{"formula": "ordered ZnSe0.25Te0.625S0.125", "sg": "Pm, #6", "xc": "GGA-PBE", "electron effective mass [m_0]": 0.09}
{"formula": "Cd2HfZrO6", "sg": "R3", "xc": "GGA-PBE", "electron effective mass [m_0]": 0.35}
{"formula": "Li4I3Cl", "sg": "Pm-3m", "xc": "rSCAN", "electron effective mass [m_0]": 0.39}
{"formula": "ordered In0.2Al0.8P0.6As0.4", "sg": "R3m, #160", "xc": "GGA-PBE", "electron effective mass [m_0]": 0.35}
{"formula": "ordered Cd0.75Hg0.25SbS2Cl", "sg": "Pm, #6", "xc": "PBEsol+D3", "electron effective mass [m_0]": 0.44}
{"formula": "In2AlScO6", "sg": "R3, #146", "xc": "PW91", "electron effective mass [m_0]": 0.31}
{"formula": "W3MoS2O6", "sg": "Cm", "xc": "LDA", "electron effective mass [m_0]": 0.73}
{"formula": "ordered BiSbS1.5Se1.5", "sg": "Cm, #8", "xc": "PBE+D3(BJ)", "electron effective mass [m_0]": 0.21}
{"formula": "AlSe (aluminum monoselenide)", "sg": "C2/m, #12", "case": "sheet, thickness of 2 layers", "xc": "GLLB-SC", "electron effective mass [m_0]": 0.39}
{"formula": "Al4As3PO16", "sg": "I-4, #82", "xc": "LDA", "electron effective mass [m_0]": 0.67}
{"formula": "InScSi2O7", "sg": "C2, #5", "xc": "r²SCAN", "electron effective mass [m_0]": 0.55}
{"formula": "rhombohedral Bi2Te3", "sg": "R-3m", "experiment": "electron mass = 0.58 m_e (tetradymite, density-of-states)", "xc": "r2SCAN+D3(BJ)", "electron effective mass [m_0]": 0.12}